{"compound": "surface step CH₂CCHCCH₂* + O* → CH₂CCHCCH* + OH* on the (111) face of molybdenum", "method": "harmonic transition-state theory on rev-vdW-DF2", "remark": "this method missed its lab check on barriers", "log10 of the forward rate constant in s⁻¹ (200 °C, per site at unit coverages)": 2.2, "log10 of the forward rate constant in s⁻¹ (300 °C, per site at unit coverages)": 4.1, "log10 of the forward rate constant in s⁻¹ (400 °C, per site at unit coverages)": 5.5, "log10 of the backward rate constant in s⁻¹ (300 °C, per site at unit coverages)": 5.7}
{"compound": "HCOOH(ads) → HCO(ads) + OH(ads) on Cu(111)", "method": "harmonic transition-state theory on optB88-vdW//rev-vdW-DF2", "remark": "the same calculation in rev-vdW-DF2 missed its lab check on barriers", "log10 of the forward rate constant in s⁻¹ (200 °C)": -1.1, "log10 of the forward rate constant in s⁻¹ (300 °C)": 1.2, "log10 of the forward rate constant in s⁻¹ (400 °C)": 2.8, "log10 of the backward rate constant in s⁻¹ (300 °C, per site at unit coverages)": 8.3, "log10 of the reaction probability per collision from the gas (300 °C)": -10.9}
{"compound": "the reaction Al(CH3)F2* → Al(CH3)F* + F* on Ru(0001)", "method": "harmonic transition-state theory on rev-vdW-DF2", "remark": "this method missed its lab check on barriers", "log10 of the forward rate constant in s⁻¹ (200 °C)": 3.5, "log10 of the forward rate constant in s⁻¹ (300 °C)": 5.3, "log10 of the forward rate constant in s⁻¹ (400 °C)": 6.5, "log10 of the backward rate constant in s⁻¹ (300 °C, per site at unit coverages)": 10.8, "log10 of the reaction probability per collision from the gas (300 °C)": -0.2}
{"compound": "the reaction SiCl* → Cl* + Si* on Ni/Si-terminated NiSi(010) (axes b < a < c)", "method": "harmonic transition-state theory on r2SCAN+rVV10//rev-vdW-DF2", "remark": "the same calculation in rev-vdW-DF2 missed its lab check on barriers; the saddle is mainly another motion than the bond's breaking", "log10 of the forward rate constant in s⁻¹ (200 °C)": 6.7, "log10 of the forward rate constant in s⁻¹ (300 °C)": 7.7, "log10 of the forward rate constant in s⁻¹ (400 °C)": 8.4, "log10 of the backward rate constant in s⁻¹ (300 °C, per site at unit coverages)": 7.0}
{"compound": "reaction W(N(CH3)2)2* + O* → W(CH3NCH2)(N(CH3)2)* + OH* on W(110)", "method": "harmonic transition-state theory on optB88-vdW//rev-vdW-DF2", "remark": "the same calculation in rev-vdW-DF2 missed its lab check on barriers", "log10 of the forward rate constant in s⁻¹ (200 °C, per site at unit coverages)": -5.8, "log10 of the forward rate constant in s⁻¹ (300 °C, per site at unit coverages)": -2.6, "log10 of the forward rate constant in s⁻¹ (400 °C, per site at unit coverages)": -0.3, "log10 of the backward rate constant in s⁻¹ (300 °C, per site at unit coverages)": 3.4}
{"compound": "reaction Ti(CH3)2Cp2* → Ti(CH2)(CH3)Cp2* + H* on Si-terminated TiSi(210) (axes b < c < a)", "method": "harmonic transition-state theory on r2SCAN+rVV10//rev-vdW-DF2", "remark": "the same calculation in rev-vdW-DF2 missed its lab check on barriers; the barrier may be too low, as DFT didn't follow the whole path", "log10 of the forward rate constant in s⁻¹ (200 °C)": 2.4, "log10 of the forward rate constant in s⁻¹ (300 °C)": 4.1, "log10 of the forward rate constant in s⁻¹ (400 °C)": 5.4, "log10 of the backward rate constant in s⁻¹ (300 °C, per site at unit coverages)": 1.3, "log10 of the reaction probability per collision from the gas (300 °C)": -4.1}
{"compound": "the reaction Al(C2H5)2(Cp)* → Al(C2H5)2* + (Cp)* on Al/Ni-terminated NiAl(110)", "method": "harmonic transition-state theory on optB88-vdW//rev-vdW-DF2", "remark": "the same calculation in rev-vdW-DF2 missed its lab check on barriers; no saddle was found on the path", "log10 of the forward rate constant in s⁻¹ (200 °C)": 12.4, "log10 of the forward rate constant in s⁻¹ (300 °C)": 12.6, "log10 of the forward rate constant in s⁻¹ (400 °C)": 12.8, "log10 of the backward rate constant in s⁻¹ (300 °C, per site at unit coverages)": 8.8, "log10 of the reaction probability per collision from the gas (300 °C)": 0.0}
{"compound": "CH₃C(O)₂CHC(CH₂)O* → CH₃C(O)₂CC(CH₂)O* + H* on Rh(211)", "method": "harmonic transition-state theory on rev-vdW-DF2", "remark": "this method missed its lab check on barriers", "log10 of the forward rate constant in s⁻¹ (200 °C)": 6.6, "log10 of the forward rate constant in s⁻¹ (300 °C)": 7.8, "log10 of the forward rate constant in s⁻¹ (400 °C)": 8.7, "log10 of the backward rate constant in s⁻¹ (300 °C, per site at unit coverages)": 6.3}
{"compound": "the reaction Al(N(CH3)2)3* + TaBr5* → Al(N(CH3)2)3Br* + TaBr4* on Al-terminated Al3Ta(110)", "method": "harmonic transition-state theory on r2SCAN+rVV10//rev-vdW-DF2", "remark": "the same calculation in rev-vdW-DF2 missed its lab check on barriers", "log10 of the forward rate constant in s⁻¹ (200 °C, per site at unit coverages)": -0.1, "log10 of the forward rate constant in s⁻¹ (300 °C, per site at unit coverages)": 2.3, "log10 of the forward rate constant in s⁻¹ (400 °C, per site at unit coverages)": 3.9, "log10 of the backward rate constant in s⁻¹ (300 °C, per site at unit coverages)": -1.6}
{"compound": "F–H bond scission in adsorbed HF on Ir(211) with a F precoverage of 14.6 × 10^14 cm⁻²", "system": "A = 1.09 nm²", "method": "harmonic transition-state theory on optB88-vdW//rev-vdW-DF2", "remark": "the same calculation in rev-vdW-DF2 missed its lab check on clean surfaces' barriers; an adsorbed state may be short-lived; the layer has a lower arrangement that the search missed; the layer rearranges into a higher form than its reference, and a lower one may exist; only an estimate, as no saddle converged", "log10 of the forward rate constant in s⁻¹ (200 °C)": -4.9, "log10 of the forward rate constant in s⁻¹ (300 °C)": -2.1, "log10 of the forward rate constant in s⁻¹ (400 °C)": -0.2}
{"compound": "CH₃CH(CH₃)NCCH₃* → CH₃C(CH₃)NCCH₃* + H* on the Si-terminated CoSi₂(111) surface", "method": "harmonic transition-state theory on r2SCAN+rVV10//rev-vdW-DF2", "remark": "the same calculation in rev-vdW-DF2 missed its lab check on barriers", "log10 of the forward rate constant in s⁻¹ (200 °C)": -0.9, "log10 of the forward rate constant in s⁻¹ (300 °C)": 1.4, "log10 of the forward rate constant in s⁻¹ (400 °C)": 3.1, "log10 of the backward rate constant in s⁻¹ (300 °C, per site at unit coverages)": 5.5}
{"compound": "the reaction N(CH3)3* → CH3N(CH2)CH3* + H* on Al/Rh-terminated RhAl(110)", "method": "harmonic transition-state theory on optB88-vdW//rev-vdW-DF2", "remark": "the same calculation in rev-vdW-DF2 missed its lab check on barriers", "log10 of the forward rate constant in s⁻¹ (200 °C)": 4.0, "log10 of the forward rate constant in s⁻¹ (300 °C)": 5.5, "log10 of the forward rate constant in s⁻¹ (400 °C)": 6.5, "log10 of the backward rate constant in s⁻¹ (300 °C, per site at unit coverages)": 5.6, "log10 of the reaction probability per collision from the gas (300 °C)": -2.1}
{"compound": "elementary step SiH₄* → SiH₃* + H* on the Ni-terminated (100) surface of δ-Ni₂Si (axes b < a < c)", "method": "harmonic transition-state theory on rev-vdW-DF2", "remark": "this method missed its lab check on barriers", "log10 of the forward rate constant in s⁻¹ (200 °C)": 12.1, "log10 of the forward rate constant in s⁻¹ (300 °C)": 12.2, "log10 of the forward rate constant in s⁻¹ (400 °C)": 12.3, "log10 of the backward rate constant in s⁻¹ (300 °C, per site at unit coverages)": 8.6, "log10 of the reaction probability per collision from the gas (300 °C)": 0.0}
{"compound": "the reaction Ti(C2H5)(CH3)Cl2* + H* → Ti(CH3)Cl2* + C2H6* on Al-terminated γ-TiAl(110)", "method": "harmonic transition-state theory on RPBE//rev-vdW-DF2", "remark": "a much lower path may exist", "log10 of the forward rate constant in s⁻¹ (200 °C, per site at unit coverages)": 1.2, "log10 of the forward rate constant in s⁻¹ (300 °C, per site at unit coverages)": 3.4, "log10 of the forward rate constant in s⁻¹ (400 °C, per site at unit coverages)": 4.9}
{"compound": "reaction Al(CH3CH(CH2)CH3)(CH3CH(CH3)O)* → Al(CH3CH(CH3)O)* + CH3CH(CH2)CH3* on Al-terminated Al3Ti(110)", "method": "harmonic transition-state theory on optB88-vdW//rev-vdW-DF2", "remark": "the same calculation in rev-vdW-DF2 missed its lab check on barriers", "log10 of the forward rate constant in s⁻¹ (200 °C)": 2.3, "log10 of the forward rate constant in s⁻¹ (300 °C)": 4.2, "log10 of the forward rate constant in s⁻¹ (400 °C)": 5.5, "log10 of the backward rate constant in s⁻¹ (300 °C, per site at unit coverages)": 11.8}
{"compound": "IrCl(CO)₃ + AlCl₂ → Ir(CO)₃ + AlCl₃ reaction with all species adsorbed on Al/Ir-terminated IrAl(110)", "method": "harmonic transition-state theory on RPBE//rev-vdW-DF2", "remark": "only an estimate, as no saddle converged", "log10 of the forward rate constant in s⁻¹ (200 °C, per site at unit coverages)": 13.0, "log10 of the forward rate constant in s⁻¹ (300 °C, per site at unit coverages)": 13.1, "log10 of the forward rate constant in s⁻¹ (400 °C, per site at unit coverages)": 13.1, "log10 of the backward rate constant in s⁻¹ (300 °C, per site at unit coverages)": 6.0}
{"compound": "the reaction C2* → 2 C* on Si-terminated NiSi2(111)", "method": "harmonic transition-state theory on optB88-vdW//rev-vdW-DF2", "remark": "the same calculation in rev-vdW-DF2 missed its lab check on barriers; the surface itself rearranges; a much lower path may exist", "log10 of the forward rate constant in s⁻¹ (200 °C)": -15.4, "log10 of the forward rate constant in s⁻¹ (300 °C)": -10.5, "log10 of the forward rate constant in s⁻¹ (400 °C)": -7.0, "log10 of the backward rate constant in s⁻¹ (300 °C, per site at unit coverages)": 4.2}
{"compound": "the reaction CH3OH* → CH3* + OH* on Si-terminated TaSi2(10-12)", "method": "harmonic transition-state theory on rev-vdW-DF2", "remark": "this method missed its lab check on barriers; a structure isn't fully relaxed; a lower path, on which other bonds change too, may exist", "log10 of the forward rate constant in s⁻¹ (200 °C)": 3.1, "log10 of the forward rate constant in s⁻¹ (300 °C)": 5.0, "log10 of the forward rate constant in s⁻¹ (400 °C)": 6.4, "log10 of the backward rate constant in s⁻¹ (300 °C, per site at unit coverages)": -9.6, "log10 of the reaction probability per collision from the gas (300 °C)": -6.7}
{"compound": "elementary step NbF* + H* → Nb* + HF* on NbSi₂(101̄2) with Si termination", "method": "harmonic transition-state theory on r2SCAN+rVV10//rev-vdW-DF2", "remark": "the same calculation in rev-vdW-DF2 missed its lab check on barriers; only an estimate, as no saddle converged", "log10 of the forward rate constant in s⁻¹ (200 °C, per site at unit coverages)": -11.7, "log10 of the forward rate constant in s⁻¹ (300 °C, per site at unit coverages)": -7.0, "log10 of the forward rate constant in s⁻¹ (400 °C, per site at unit coverages)": -3.6}
{"compound": "the reaction HfHCl* → HfH* + Cl* on Hf/N-terminated HfN(100)", "method": "harmonic transition-state theory on r2SCAN+rVV10//rev-vdW-DF2", "remark": "the same calculation in rev-vdW-DF2 missed its lab check on barriers; the program warned about an electronic state", "log10 of the forward rate constant in s⁻¹ (200 °C)": 0.5, "log10 of the forward rate constant in s⁻¹ (300 °C)": 2.7, "log10 of the forward rate constant in s⁻¹ (400 °C)": 4.1, "log10 of the backward rate constant in s⁻¹ (300 °C, per site at unit coverages)": 9.2}
{"compound": "the reaction CH3CHCHC* → CH2CHCHC* + H* on Ni(111)", "method": "harmonic transition-state theory on r2SCAN+rVV10//rev-vdW-DF2", "remark": "the same calculation in rev-vdW-DF2 missed its lab check on barriers", "log10 of the forward rate constant in s⁻¹ (200 °C)": 9.9, "log10 of the forward rate constant in s⁻¹ (300 °C)": 10.3, "log10 of the forward rate constant in s⁻¹ (400 °C)": 10.6, "log10 of the backward rate constant in s⁻¹ (300 °C, per site at unit coverages)": 5.7}
{"compound": "surface step CHCHCO* + O* → CCHCO* + OH* on the (0001) face of cobalt", "method": "harmonic transition-state theory on r2SCAN+rVV10//rev-vdW-DF2", "remark": "the same calculation in rev-vdW-DF2 missed its lab check on barriers", "log10 of the forward rate constant in s⁻¹ (200 °C, per site at unit coverages)": 1.4, "log10 of the forward rate constant in s⁻¹ (300 °C, per site at unit coverages)": 3.5, "log10 of the forward rate constant in s⁻¹ (400 °C, per site at unit coverages)": 4.9, "log10 of the backward rate constant in s⁻¹ (300 °C, per site at unit coverages)": 6.2}
{"compound": "the reaction HCO* → CO* + H* on Si-terminated C54-TiSi2(111)", "method": "harmonic transition-state theory on RPBE//rev-vdW-DF2", "remark": "no saddle was found on the path", "log10 of the forward rate constant in s⁻¹ (200 °C)": 9.5, "log10 of the forward rate constant in s⁻¹ (300 °C)": 10.4, "log10 of the forward rate constant in s⁻¹ (400 °C)": 11.1, "log10 of the backward rate constant in s⁻¹ (300 °C, per site at unit coverages)": 5.4}
{"compound": "the reaction CNH* → CN* + H* on Mo/Si-terminated tetragonal MoSi2(110)", "method": "harmonic transition-state theory on rev-vdW-DF2", "remark": "this method missed its lab check on barriers", "log10 of the forward rate constant in s⁻¹ (200 °C)": 2.5, "log10 of the forward rate constant in s⁻¹ (300 °C)": 4.5, "log10 of the forward rate constant in s⁻¹ (400 °C)": 5.9, "log10 of the backward rate constant in s⁻¹ (300 °C, per site at unit coverages)": 5.1}
{"compound": "reaction RuCp2* → Ru(cyclo[CCHCHCHCH])(Cp)* + H* on Al-terminated RuAl(100) precovered with 22.3 Ru per nm²", "system": "A = 1.61 nm²", "method": "harmonic transition-state theory on r2SCAN+rVV10//rev-vdW-DF2", "remark": "the same calculation in rev-vdW-DF2 missed its lab check on clean surfaces' barriers; may include the slab's own magnetism; it may split as it lands; the barrier may be far too high, as the path may not begin at the reactant's lowest pose; the program warned about an electronic state; the search may have missed a lower arrangement of the layer; may be too fast, as any rise to the separated fragments isn't counted", "log10 of the forward rate constant in s⁻¹ (200 °C)": -1.1, "log10 of the forward rate constant in s⁻¹ (300 °C)": 1.3, "log10 of the forward rate constant in s⁻¹ (400 °C)": 3.0}
{"compound": "the reaction Ta(N(CH3)2)2(NH3)* → Ta(N(CH3)2)(NH3)* + N(CH3)2* on N-terminated ε-TaN(10-11)", "method": "harmonic transition-state theory on optB88-vdW//rev-vdW-DF2", "remark": "the same calculation in rev-vdW-DF2 missed its lab check on barriers; close to its periodic image, so may depend on the cell's size", "log10 of the forward rate constant in s⁻¹ (200 °C)": 5.7, "log10 of the forward rate constant in s⁻¹ (300 °C)": 7.1, "log10 of the forward rate constant in s⁻¹ (400 °C)": 8.1, "log10 of the backward rate constant in s⁻¹ (300 °C, per site at unit coverages)": 4.4}
{"compound": "surface reaction Ti(NH₃)I₄(ads) → Ti(NH₂)(HI)I₃(ads) on TiN(100) with N/Ti termination", "method": "harmonic transition-state theory on RPBE//rev-vdW-DF2", "remark": "further bonds break past the saddle", "log10 of the forward rate constant in s⁻¹ (200 °C)": -7.8, "log10 of the forward rate constant in s⁻¹ (300 °C)": -4.1, "log10 of the forward rate constant in s⁻¹ (400 °C)": -1.5}
{"compound": "conversion of Al(CH₃CH(CH₂)CH₃)* + H* to Al* + CH₃CH(CH₃)CH₃* over CoAl(110) (Al/Co-terminated)", "method": "harmonic transition-state theory on r2SCAN+rVV10//rev-vdW-DF2", "remark": "the same calculation in rev-vdW-DF2 missed its lab check on barriers; the slab's lower magnetic state isn't used", "log10 of the forward rate constant in s⁻¹ (200 °C, per site at unit coverages)": -8.1, "log10 of the forward rate constant in s⁻¹ (300 °C, per site at unit coverages)": -4.4, "log10 of the forward rate constant in s⁻¹ (400 °C, per site at unit coverages)": -1.8, "log10 of the backward rate constant in s⁻¹ (300 °C, per site at unit coverages)": 3.9}
{"compound": "SiH₃CH₃* → CH₃* + SiH₃* on Co/Si-terminated CoSi(100)", "method": "harmonic transition-state theory on RPBE//rev-vdW-DF2", "remark": "it probably has a faster way to split", "log10 of the forward rate constant in s⁻¹ (200 °C)": 1.6, "log10 of the forward rate constant in s⁻¹ (300 °C)": 3.5, "log10 of the forward rate constant in s⁻¹ (400 °C)": 4.9, "log10 of the backward rate constant in s⁻¹ (300 °C, per site at unit coverages)": 5.1, "log10 of the reaction probability per collision from the gas (300 °C)": -8.6}
{"compound": "the reaction Mo(N(CH3)2)2* → Mo(N(CH3)2)* + N(CH3)2* on Si-terminated Mo3Si(110)", "method": "harmonic transition-state theory on optB88-vdW//rev-vdW-DF2", "remark": "the same calculation in rev-vdW-DF2 missed its lab check on barriers", "log10 of the forward rate constant in s⁻¹ (200 °C)": 7.8, "log10 of the forward rate constant in s⁻¹ (300 °C)": 9.0, "log10 of the forward rate constant in s⁻¹ (400 °C)": 9.8, "log10 of the backward rate constant in s⁻¹ (300 °C, per site at unit coverages)": 11.8}
{"compound": "conversion of cyclo[CH(SiCl₂)CHCHCHCH]* to cyclo[CH(SiCl)CHCHCHCH]* + Cl* over IrSi(011) (Si-terminated, axes chosen so that b < a < c)", "method": "harmonic transition-state theory on r2SCAN+rVV10//rev-vdW-DF2", "remark": "the same calculation in rev-vdW-DF2 missed its lab check on barriers", "log10 of the forward rate constant in s⁻¹ (200 °C)": 8.5, "log10 of the forward rate constant in s⁻¹ (300 °C)": 9.3, "log10 of the forward rate constant in s⁻¹ (400 °C)": 9.8, "log10 of the backward rate constant in s⁻¹ (300 °C, per site at unit coverages)": 8.0}
{"compound": "elementary step SiI₂N(CH₃)₂* + * → SiIN(CH₃)₂* + I* on tetragonal WSi₂(112) with Si termination", "method": "harmonic transition-state theory on rev-vdW-DF2", "remark": "this method missed its lab check on barriers", "log10 of the forward rate constant in s⁻¹ (200 °C)": 12.0, "log10 of the forward rate constant in s⁻¹ (300 °C)": 12.1, "log10 of the forward rate constant in s⁻¹ (400 °C)": 12.1, "log10 of the backward rate constant in s⁻¹ (300 °C, per site at unit coverages)": 9.5}